Calculations on niobium molybdenum fluoride (NbMoF6) (Fm-3m) with EV93 yield a density of states N(E) averaged over approximately E_F ± 0.2 eV of 0.666 states/eV per atom, a spin polarization near the Fermi level of -100 % and a largest on-site spin moment of 2.394 Bohr magnetons.

Calculations on ClHOSr (P63mc) with mBEEF (remark: doubtful: it includes the strain energy of another functional's geometry) yield a formation energy from the elements of -2.37 eV/atom.

Calculations on yttrium cobalt carbide (Y3CoC4) (C2/m) with HSE06 hybrid DFT yield a density of states N(E) averaged over approximately E_F ± 0.2 eV of 0.205 states/eV per atom.

With r2SCAN meta-GGA, we obtain for intermetallic Mn5ZnGa4 (P4/mmm) ((001) in-plane biaxial strain of +0.8%) a density of states N(E) averaged over approximately E_F ± 0.2 eV of 0.485 states/eV per atom, a spin polarization near the Fermi level of -37.80 % and a largest on-site spin moment of 3.076 Bohr magnetons.

With r2SCAN meta-GGA, we obtain for GeIr2PY (I4mm) a density of states N(E) averaged over approximately E_F ± 0.2 eV of 0.332 states/eV per atom.

Calculations on Fe3C (P6322) (-0.75% biaxial strain in the (0001) plane) with SCAN yield a density of states N(E) averaged over approximately E_F ± 0.2 eV of 0.522 states/eV per atom, a spin polarization near the Fermi level of -26.09 % and a largest on-site spin moment of 2.317 Bohr magnetons.

Calculations on HfSTe (R-3m) with HSE06 hybrid DFT yield a computed band gap of 0.31 eV.

Calculations on Al2FeIr2MnNb2 (P-4m2) ((001) plane strained biaxially by +1.5%, remaining dimensions unchanged) with DFT-LDA yield a magnetic moment per atom of 0.11 μB per atom.